| crystal | case | theory | remark | log10 of the reverse rate coefficient in s⁻¹ per surface site at 300 °C, for unit coverages of the reacting species |
|---|---|---|---|---|
| dissociation of adsorbed Si$_2$H$_6$ into adsorbed SiH$_3$SiH$_2$ and H on F-precovered Mo(110) (10.7 F atoms per nm²) | supercell area of 1.12 nm² | harmonic transition-state theory on RPBE//rev-vdW-DF2 | the layer rearranges into a higher form than its reference, and a lower one may exist; the layer has a lower arrangement that the search missed | -8.3 |